Computed values

β-Ga2O3 (C2/m), Hg on Ga's site, on the Ga site with 6 O neighbours at a mean 2.00 Å, net spin 2 μB at charge +1 and 1 μB at charge 0 by HISS (remark: such barriers missed their lab check, and real ones can be far lower) → non-radiative electron-capture barrier by Marcus theory, starting from charge state +1 2.30 eV
CCCC* → CCC* + C* on Al-terminated θ-CuAl2(001) by harmonic transition-state theory on rev-vdW-DF2 (remark: this method missed its lab check on barriers; a much lower path may exist) → log10(k1/s⁻¹), forward step, T = 200 °C -1.5, log10(k1/s⁻¹), forward step, T = 300 °C 1.0, log10(k1/s⁻¹), forward step, T = 400 °C 2.8
low-density amorphous structure of InGaZnO4 at 5.53 grams per cubic centimetre, O vacancy (charge +1; the missing O was bonded to 3 In and 1 Ga; nearest metals In at 1.7 Å, Ga at 2.0 Å, In at 2.5 Å, In at 2.5 Å and Zn at 3.3 Å) by HSE06 on r²SCAN geometries (remark: not checked against measurements; a learned potential made the glass; this form is never the stable one in HSE06) → RMS field spread σB of the whole In, Ga and H EPR hyperfine pattern about its center of gravity 205.7 mT, rms width of the whole ESR spectrum from In, Ga and H hyperfine coupling with the dominant nucleus omitted 30.9 mT, fractional spin participation ratio in a supercell of approximately 170 atoms 0.054
aqueous species Cu(NO3)(OH)(H2O)⁻, T-shaped, singlet, ligand bound by 1 O; ligand, in any protonation state: nitrate by B3LYP-D4/C-PCM with 12 explicit outer waters → average Cu–O(ligand) bond length 2.001 Å, mean Cu–O(hydroxo) distance 1.926 Å, average Cu–Ow bond distance 2.212 Å, number of hydrogen bonds donated to outer-sphere water molecules 2, number of H-bonds accepted by the solute from the outer waters 6
4H-SiC:Sb (P63mc, [Sb] = 1.0×10²¹ cm⁻³, 2.08% of Si sites), dopants: neutral and periodic, site: hexagonal, neighbors: 4 C, lattice: undoped r2SCAN, site symmetry: 3m, SOC: off by HSE06 on r²SCAN geometries (remark: this method missed its lab check; another form is close in energy, and other methods may prefer it) → c-axis optical effective mass of the undoped host at the same electron density in the rigid-band approximation 0.616 mₑ, m_opt,⊥c (undoped host, RBA, matched electron concentration) 0.364 mₑ
subsurface interstitial N under the Si-terminated MnP-type RhSi(011) surface, axes b < a < c, 1.3 N atoms/nm², most stable site 2.15 to 4.3 Å deep by RPBE on rescaled rev-vdW-DF2 geometries (remark: the same calculation in rev-vdW-DF2 missed its lab check on pure metals; a whole plane shifted sideways, so it may depend on the slab's size) → nitrogen absorption energy (gas reference: NH3 minus 3/2 H2, negative for exothermic uptake) 3.39 eV, ΔE vs. N(ads) 1.53 eV
MoSi2 (I4/mmm), Zr on Mo's site by RPBE + defect scattering theory (remark: not checked against measurements; only the initial slope, as a whole at.% may add far less; may not be converged with the cell's size) → direction-averaged residual resistivity per atomic percent in the dilute limit 90.4 μΩ cm per at.%
nitrogen-on-oxygen substitutional defect in amorphous indium-gallium-zinc oxide (In:Ga:Zn molar ratio of 5:1:6), original O-site coordination: Ga, Zn and In at 1.83, 1.90 and 2.20 Å, respectively by HSE06 (relaxed in HSE06) (remark: a learned potential made the glass; not checked against measurements, and a related check on crystals missed; one site in one model) → (+/0) thermodynamic transition level below the conduction band edge 0.05 eV, (0/-) thermodynamic transition level below the conduction band edge 0.01 eV, (+/-) thermodynamic transition level above the valence band edge 2.07 eV, (+/0) thermodynamic transition level above the valence band edge 2.05 eV, (0/-) thermodynamic transition level above the valence band edge 2.09 eV
interstitial hydrogen close to the interface of a HfO2/SiO2 bilayer on (001)-oriented Si0.5Ge0.5 biaxially strained to the Si lattice constant, 6.7 Å into the Si0.5Ge0.5 from interface 1, the upper (001) face of Si0.5Ge0.5 against SiO2, bonded to 1 Ge + 1 Si at charge +1, bonded to 1 Si at charge -1 by HSE06 (remark: one site in one model; includes a wider rearrangement of the stack; its depth differs with its charge; this method missed its lab check) → U_eff = E(q+1) + E(q−1) − 2E(q) at q = 0 -0.58 eV
a Ga dangling bond (backed by three N) near the interface of Si3N4 on the polar faces of Al0.25Ga0.75N, 0.6 Å into the Al0.25Ga0.75N from interface 1, the metal face, (0001), of Al0.25Ga0.75N against Si3N4, total charge 0, reaction: Ga• + H2 → Ga-H + H by RPBE (remark: one path at one site in one model; the released atom ends up bonded, not free; an end point may not be fully relaxed; the path dips below its start; not checked against measurements) → energy change of the reaction (products minus reactants) 0.32 eV
thermal ALD of Rh on Rh(111) from Rh(hfac)(CO)2, then H2O, doses: 10 Pa for 2 s then 100 Pa for 10 s, with 5 s purges, hfac: hexafluoroacetylacetonate by a mean-field microkinetic model on r²SCAN+rVV10//rev-vdW-DF2 (worse than guessing on published processes) (remark: this model missed its lab check; the model has no sink for the precursor's carbon, so any that stays limits growth; no sign that the precursor is stable; the slab's lower magnetic state isn't used) → atomic layer deposition window, upper temperature (scanned 50–400 °C) 400 °C
α-BaAl2Ge2, r²SCAN geometry, b < a < c setting by r²SCAN + Boltzmann transport with a constant mean free path (remark: this method missed its lab check; its Fermi surface is small, so slight doping could change this greatly; the mean Hall coefficient's sign depends on the scattering that is assumed; the bands' parts of the mean Hall coefficient nearly cancel, so unequal scattering could change even its sign; so anisotropic that a polycrystal's value can lie far from the mean) → ordinary Hall coefficient for B ∥ a and ωcτ ≪ 1 at 295 K (RH < 0 for electrons) 162 ×10⁻¹⁰ m³/C, ordinary Hall coefficient R0 at 295 K in a weak field parallel to b (negative for electron-like carriers) 54.3 ×10⁻¹⁰ m³/C, low-field ordinary RH (295 K, H ∥ c) -83.1 ×10⁻¹⁰ m³/C, ordinary Hall coefficient R0 in the weak-field limit at 295 K, averaged over directions (negative for electron-like carriers) 44.5 ×10⁻¹⁰ m³/C
oxygen vacancy (V_O) close to the interface between amorphous SiO2 and amorphous InGaZnO4 (model 2), 6.4 Å into the a-InGaZnO4 from interface 2 by HSE06 (remark: one site in one model; one charge is only metastable; the glass itself may hold the carrier; includes a wider rearrangement of the stack; a lower structure may be missing; this method missed its lab check) → thermodynamic charge-state transition energy (+2/0) measured from the valence band top of amorphous InGaZnO4 3.30 eV
clean (110) facet of Mo, MoCl5 adsorbed on a full inhibitor layer of p-toluidine (bound by toluidine → C7H8N* + ½ H2; 2.0 per nm²), 1.54 nm² supercell by r²SCAN+rVV10 (remark: the adsorbed precursor is ionized, so this holds only at about one per cell) → shortest Cl–H distance between the molecule and an inhibitor (Cl in the molecule, H in the inhibitor) 2.23 Å, vertical position of the precursor's Mo atom relative to the topmost non-hydrogen atom of the unperturbed layer, positive above 3.1 Å, net Bader charge of the adsorbed molecule -1.06 e
W/a-HfO2/W junction with (110)-oriented electrodes, O atom (bonded to 4 Hf at 2.18 to 2.25 Å; 4.1 Å into the amorphous HfO2 from the electrode's outer plane) in a stack by LAK ΔSCF on r²SCAN geometries (remark: atoms' shifts narrowly missed their lab check; one small model of the interface; the stack has a lower, rebuilt form; the oxide's binding energies are probably too high) → O 1s core-level binding energy referenced to EF and calibrated against one experimental peak 530.85 eV
gas-phase reaction GeBr4 → GeBr3 + Br by a collision-limit estimate on PBE0-D3(BJ) (remark: not checked against measurements) → log10 of the upper-bound first-order rate constant (s⁻¹) in the high-pressure limit at 200 °C -14.3, log10 of the upper-bound first-order rate constant (s⁻¹) in the high-pressure limit at 300 °C -8.7, log10 of the upper-bound first-order rate constant (s⁻¹) in the high-pressure limit at 400 °C -4.8
zinc-blende Ge0.5Si0.5 (F-43m), Zn interstitial defect (Zn(i)), ordered approximant, 1×10²⁶ neutral defects/m³ by PBEsol (partly with r²SCAN force constants) + T-matrix and Boltzmann transport (remark: the same calculation in r2SCAN missed its lab check; from a small supercell, whose images affect the defect strongly; the real, disordered material conducts heat much less well) → mean defect-induced phonon scattering rate at 0.5 THz 0.025 ns⁻¹, mean defect-induced phonon scattering rate at 1 THz 0.56 ns⁻¹, mean defect-induced phonon scattering rate at 1.5 THz 6.9 ns⁻¹, mean defect-induced phonon scattering rate at 2 THz 130 ns⁻¹, mean defect-induced phonon scattering rate at 3 THz 55 ns⁻¹, mean defect-induced phonon scattering rate at 4 THz 46 ns⁻¹
gas-phase reaction SiMeCl3 + H2O → SiCl3(OH) + CH4 by ωB97M-V//PBE0-D3(BJ) (remark: not checked against measurements; the barrier from the reactants' complex may be much higher) → apparent enthalpy barrier of the single step at 298 K, relative to infinitely separated reactants 185.1 kJ/mol, GTS − ΣG(separated reactants) at 298 K and 1 bar, one step 229 kJ/mol, GTS − ΣG(separated reactants) at 500 K and 1 bar, one step 260 kJ/mol, GTS − ΣG(separated reactants) at 700 K and 1 bar, one step 291 kJ/mol
Si2N2O (Cmc21), vacancy of O next to a vacancy of O, charge -1, spin 1/2, about Cs symmetry, nucleus: O with 2 Si at 1.63 Å, 3.62 Å from the atom with the most spin by r²SCAN on HSE06 geometries → quadrupolar coupling constant χ of oxygen-17 -4.89 MHz, spin-up minus spin-down electron count in the atom's Voronoi cell 0.004 electrons
MgPd5P (P4/mmm), orientation-averaged, single crystal, diffuse surface scattering (p = 0) by r²SCAN + spin-orbit coupling + a Boltzmann size-effect model (remark: not checked against measurements; its bulk resistivity comes from a calculation that missed its lab check) → thin-film resistivity at 295 K and 5 nm thickness 30.5 μΩ-cm, thin-film resistivity at 295 K and 10 nm thickness 21.5 μΩ-cm, thin-film resistivity at 295 K and 20 nm thickness 16.5 μΩ-cm, thin-film resistivity at 295 K and 50 nm thickness 13.3 μΩ-cm
tungsten (Im-3m), r²SCAN geometry by LAK + Boltzmann transport with a constant relaxation time (remark: the same calculation in r2SCAN missed its lab check on Hall coefficients for a constant mean free path; the mean Hall coefficient's sign depends on the scattering that is assumed) → ordinary RH at 295 K (low-field limit, negative if electron-like) -0.384 ×10⁻¹⁰ m³/C
the gas-phase dissociative electron attachment e⁻ + CrO2 → CrO⁻ + O by ωB97M-V//ωB97X-D3(BJ) (remark: not checked against measurements; unsure, as CCSD(T) disagrees; a ground state's spin is unsure) → 0 K thermochemical threshold energy 3.88 eV
the gas-phase ion-pair formation e⁻ + AlCl2(NSi2H6) → AlCl(NSi2H6)⁺ (rearranged) + Cl⁻ + e⁻ by ωB97M-V//ωB97X-D3(BJ) (remark: not checked against measurements) → 0 K thermochemical threshold energy 8.27 eV
Ti(NH3)* dissociation to Ti* + NH3* over N/Ti-terminated TiN(100) by rev-vdW-DF2 → stretched Ti-N bond length in the TS geometry (bond breaking) 2.80 Å, magnitude of the imaginary frequency at the transition state in the rigid-slab approximation 79 1/cm, net charge on the adsorbate at the saddle point (Bader partitioning) 0.39 e, zero-point energy correction to the forward activation energy -0.02 eV